Calculated properties

TiWCu2S4 (space group P3m1), at 1 GPa | PBE | density of states within about 0.2 eV of the Fermi energy: 0.533 states/eV per atom
MgY2GeS6 (space group P-6m2, no. 187), under 4 GPa | LDA | density of states within about 0.2 eV of the Fermi energy: 0.307 states/eV per atom
MoSnS3Se (space group Pm, no. 6) | LDA | density of states within about 0.2 eV of the Fermi energy: 0.344 states/eV per atom
LiAg3 (space group I4/mmm, no. 139) | AM05 | density of states within about 0.2 eV of the Fermi energy: 0.284 states/eV per atom | average Fermi velocity: 11.05 10⁵ m/s
SnCdO2 (space group P4/nmm, no. 129) | LDA | density of states within about 0.2 eV of the Fermi energy: 0.199 states/eV per atom
MnFeCo3Ni3 (space group R-3m, no. 166) | PBEsol | density of states within about 0.2 eV of the Fermi energy: 1.204 states/eV per atom | DOS spin polarization near EF: -11.43 % | max. atomic spin moment ms: 2.712 μ_B
HfTa2ZrSi4 (space group Pmm2), +2% biaxial strain in the (001) plane | LDA | density of states within about 0.2 eV of the Fermi energy: 0.431 states/eV per atom | elastic strain energy: 9.121 meV/atom | average in-plane stress (tensile positive): 4.657 GPa
TaW (space group Cmm2, no. 35) | PBEsol | density of states within about 0.2 eV of the Fermi energy: 0.720 states/eV per atom
Cu6SbSn (space group P4/mmm, no. 123) | PBE | density of states within about 0.2 eV of the Fermi energy: 0.291 states/eV per atom
HfTaSi4 (space group F222, no. 22) | PBEsol | density of states within about 0.2 eV of the Fermi energy: 0.229 states/eV per atom
RhCu (space group P-6m2, no. 187), (0001) biaxial strain, ε = -2% | revPBE (remark: doubtful) | density of states within about 0.2 eV of the Fermi energy: 1.324 states/eV per atom
Ga2TeS (space group P4/mmm), at 1 GPa | PBEsol | density of states within about 0.2 eV of the Fermi energy: 0.312 states/eV per atom | average Fermi velocity: 9.562 10⁵ m/s
VTiTaC3 (space group I4mm, no. 107), (001) biaxial strain, ε = -0.8% | PBEsol | density of states within about 0.2 eV of the Fermi energy: 0.429 states/eV per atom | elastic strain energy: 3.127 meV/atom | average in-plane stress (tensile positive): -6.326 GPa
zirconium tin carbide MAX phase | LDA | density of states within about 0.2 eV of the Fermi energy: 0.378 states/eV per atom
L12 AuCu3, +2.25% shear deformation between [110] and [001] | PBE+D3 | density of states within about 0.2 eV of the Fermi energy: 0.277 states/eV per atom | average Fermi velocity: 8.451 10⁵ m/s | elastic strain energy: 1.551 meV/atom
VWN2 (space group Pmm2, no. 25) | PBE | density of states within about 0.2 eV of the Fermi energy: 0.490 states/eV per atom
B32 sodium thallide | PBEsol | density of states within about 0.2 eV of the Fermi energy: 0.412 states/eV per atom | average Fermi velocity: 6.609 10⁵ m/s
ScAuGe (space group P63mc) | PBEsol (remark: doubtful) | density of states within about 0.2 eV of the Fermi energy: 0.187 states/eV per atom
MoTaSe4 (space group P-6m2, no. 187) | PBE+D3(BJ) | density of states within about 0.2 eV of the Fermi energy: 0.440 states/eV per atom
LiCu2 (space group P-3m1, no. 164) | PBEsol+D3(BJ) | density of states within about 0.2 eV of the Fermi energy: 0.290 states/eV per atom | average Fermi velocity: 9.359 10⁵ m/s
Ni3Sn (space group Fm-3m) | PBE | density of states within about 0.2 eV of the Fermi energy: 0.731 states/eV per atom | average Fermi velocity: 4.536 10⁵ m/s
La2FeTiS6 (space group Fm-3m, no. 225), under 1.5 GPa | PBEsol (remark: doubtful) | density of states within about 0.2 eV of the Fermi energy: 0.235 states/eV per atom
rock-salt NbC (space group Fm-3m), on the lattice of NbN | LAK | density of states within about 0.2 eV of the Fermi energy: 0.321 states/eV per atom | average Fermi velocity: 9.086 10⁵ m/s
Nd2SbO2 (space group I4/mmm), -1% biaxial strain in the (110) plane | PBE (remark: doubtful) | density of states within about 0.2 eV of the Fermi energy: 1.852 states/eV per atom